DFT results

## manganese diffusing along a symmetric Σ3 (111)[11̄0] tilt grain boundary in BCC molybdenum
RPBE results
remark: the same calculation in r2SCAN missed its lab check
E_segr vs the solute in its ground-state site in bulk Mo (<0 = bound): -0.83 eV